rev-vdW-DF2//r2SCAN+rVV10 predicts that tris(acetylacetonato)ruthenium adsorbed on a full inhibitor layer of bis(dimethylamino)dimethylsilane (bound by SiMe2(NMe2)2 + H* → SiC4H12N* + C2H7N; 2.1 per nm²), less one molecule per cell, on amorphous SiO2 with 4.1 OH per 100 Å² of surface (1.45 nm² supercell) (remark: not checked against measurements; one patch of a glass that a learned potential made; the reference layer relaxed to a lower form; the slab has a lower form) has a molecular adsorption energy (negative if bound) of -1.09 eV.
rev-vdW-DF2//r2SCAN+rVV10 gives HfCl4 adsorbed on a full inhibitor layer of isopropanol (bound by iPrOH → C3H7O* + ½ H2; 3.8 per nm²), less one molecule per cell, on Ru (0001), bare (1.57 nm² supercell) (remark: not checked against measurements; the inhibitors move aside, over an unknown barrier) a molecular adsorption energy (negative if bound) of -2.93 eV.
rev-vdW-DF2//r2SCAN+rVV10 gives bis(ethylcyclopentadienyl)ruthenium adsorbed on a full inhibitor layer of pyrrole (bound by pyrrole → C4H4N* + ½ H2; 3.9 per nm²) on pristine TiN(100) (1.78 nm² supercell) (remark: not checked against measurements; the inhibitors move aside, over an unknown barrier) a molecular adsorption energy (negative if bound) of -0.41 eV.
RPBE//r2SCAN+rVV10 gives H2 adsorbed on a full inhibitor layer of diethyl sulfide (bound by Et2S → C2H5S* + C2H5*; 2.6 per nm²) on Mo (110), bare (1.54 nm² supercell) (remark: r2SCAN+rVV10 missed its lab check on layers' densities and losses; the reference surface relaxed to a lower form) a molecular adsorption energy (negative if bound) of -0.04 eV.
rev-vdW-DF2//r2SCAN+rVV10 gives trimethylaluminium adsorbed on amorphous HfO2 with 6.7 OH per nm² (1.19 nm² cell) (remark: not checked against measurements; one patch of a glass that a learned potential made) a molecular adsorption energy (negative if bound) of -1.37 eV.
optB88-vdW//r2SCAN+rVV10 predicts that BCl3 adsorbed on 2×1-reconstructed Si(100) with both atoms of each dimer terminated by one H apiece (1.18 nm² supercell) (remark: not checked against measurements) has a molecular adsorption energy (negative if bound) of -0.36 eV.
optB88-vdW//r2SCAN+rVV10 gives H2 adsorbed on a full inhibitor layer of methanesulfonic acid (bound by MeSO3H + NH2* → CH3SO3* + NH3; 3.4 per nm²) on NH2/NH-terminated amorphous Si3N4 (4.3 NH2/nm², 4.3 NH/nm²) (1.16 nm² supercell) (remark: r2SCAN+rVV10 missed its lab check on layers' densities and losses; one patch of a glass that a learned potential made; the slab has a lower form) a molecular adsorption energy (negative if bound) of -0.09 eV.
optB88-vdW//r2SCAN+rVV10 gives Mo(CO)6 adsorbed on a full inhibitor layer of aniline (bound by aniline + OH* → C6H6N* + H2O; 4.5 per nm²), less one molecule per cell, on amorphous Al2O3 with 7.2 OH per 100 Å² of surface (1.11 nm² supercell) (remark: not checked against measurements; one patch of a glass that a learned potential made; the slab has a lower form) a molecular adsorption energy (negative if bound) of -0.62 eV.